We ran revPBE on Ga6P3Sb2As (space group #5) (remark: doubtful: it includes the strain energy of another functional's geometry) and found that its ΔE_mix vs. P-4m2 Ga2PSb and P-4m2 Ga2PAs is 4.071 meV per atom. We ran revPBE on Ga6P3SbAs2 (space group #5) (remark: doubtful: it includes the strain energy of another functional's geometry) and found that its ΔE_mix vs. P-4m2 Ga2PSb and P-4m2 Ga2PAs is 3.934 meV per atom.